Simulation summary

HSE06 run on monoclinic HfO2 (space group P21/c), Ba on Hf's site next to W on Hf's site, charge -1, spin 1/2, about C1 symmetry, nucleus: Ba with 8 O at 2.36 to 3.36 Å, part of the defect, 3.69 Å from the atom with the most spin finished: quadrupole coupling constant eQV_zz/h of ¹³⁷Ba = 111 MHz, quadrupole asymmetry parameter = 0.77, spin-up minus spin-down electron count in the atom's Voronoi cell = -0.001 electrons, p contribution to the site's PAW-sphere spin magnetisation = -0.001 electrons